DFT results

Crystal	System	Theory	Remark	Result
OH-terminated amorphous SiO2 (4.1 OH nm⁻²)	reaction O-[C4H12NSi]* + HfCp(OMe)3 → O-Hf(C5H5)(OMe)2* + [C4H12NSi]OMe (HfCp(OMe)3 = (cyclopentadienyl)trimethoxohafnium) at a full inhibitor layer of bis(dimethylamino)dimethylsilane (bound by SiMe2(NMe2)2 + H* → SiC4H12N* + C2H7N; 2.1 per nm²), less one molecule per cell,, 1.45 nm² surface unit cell	r²SCAN+rVV10	not checked against measurements; from a constrained structure, not a true saddle; one patch of a glass that a learned potential made; the reference layer relaxed to a lower form; the slab has a lower form	saddle-point energy relative to the isolated reactants 0.59 eV; energy barrier with respect to the adsorbed state 1.48 eV
amorphous Si3N4 surface with 4.3 NH2 nm⁻² and 4.3 NH nm⁻²	reaction Mo(CO)6 → MoC6O6(NH2)* (in which the surface's Si-N bond parts, with what it took from the surface in brackets) at a full inhibitor layer of butyltrihydroxysilane (bound by Si(nBu)(OH)3 + NH2* → SiC4H11O3* + NH3; 3.4 per nm²), less one molecule per cell,, 1.16 nm² surface unit cell	r²SCAN+rVV10	not checked against measurements; its edge-sharing tetrahedra may be unusually reactive; one patch of a glass that a learned potential made; the reference layer relaxed to a lower form; the slab has a lower form	saddle-point energy relative to the isolated reactants 1.33 eV; energy barrier with respect to the adsorbed state 2.15 eV; inhibitor-induced shift in transition-state energy (inhibited minus uninhibited surface, each at its best site) 0.33 eV; energy change of reaction from isolated reactants to adsorbed products 0.25 eV